Task: estimate the DFT-HSE06 result for Nb2Ni (space group P4/nmm, #129) (keeping the Nb2Pd lattice).
Answer: calculated electronic band gap 0.00 eV

Task: estimate the MVS result for YHf4Fe5 (space group P4/mmm, #123).
Answer: calculated electronic band gap 0.00 eV

Task: estimate the DFT-HSE06 result for HgCdSeTe (space group P-4m2).
Answer: calculated electronic band gap 0.54 eV

Task: estimate the PBEsol+DMFT result for Co6BGe2 (space group P-62m, #189).
Answer: calculated electronic band gap 0.00 eV

Q: What does r²SCAN0 give for ZrSn2S4Se2 (space group C2/m, #12)?
A: The calculated electronic band gap is 2.04 eV.

Q: What does DFT-HSE06 give for RuCo3CuAl3 (space group P4mm, #99)?
A: The calculated electronic band gap is 0.00 eV.

Q: What does HISS give for CH3F2NOS (space group P-1, #2)?
A: The calculated electronic band gap is 7.91 eV.

Q: What does DFT-HSE06 give for Ti4CoAl3 (space group Cm, #8) (+1% biaxial strain parallel to (001))?
A: The calculated electronic band gap is 0.00 eV.

Q: What does DFT-PBEsol give for CsRbAs2O5 (space group P1, #1)?
A: The calculated electronic band gap is 3.70 eV.

Task: estimate the PBEsol+DMFT result for SrGd2NiO5 (space group Immm, #71) (remark: 4f levels left out).
Answer: calculated electronic band gap 2.10 eV

Task: estimate the DFT-HSE06 result for In2Al4As5Bi (space group P3m1, #156).
Answer: calculated electronic band gap 0.49 eV

Q: What does GLLB-SC give for AlGaTeSSe (space group Pc, #7) ([100]–[010] shear strain: +2.25%)?
A: The calculated electronic band gap is 3.09 eV.

Q: What does DFT-r2SCAN give for YFe2GeP (space group I4mm, #107) (uniaxial strain ∥ [110]: +2.4%)?
A: The calculated electronic band gap is 0.00 eV.

Task: estimate the DFT-r2SCAN result for In3SiCP2N (space group Pm) (remark: doubtful: the gap is so narrow that the bands may be crossed or inverted).
Answer: calculated electronic band gap 0.14 eV

Q: What does HISS give for urea phase IV (CH4N2O) (pressurized to 2 GPa)?
A: The calculated electronic band gap is 7.85 eV.

Measurements on Si (Fd-3m) find a band gap of 1.17 eV (indirect).
Task: estimate the DFT-r2SCAN result for diamond cubic Si (space group Fd-3m).
Answer: calculated electronic band gap 0.78 eV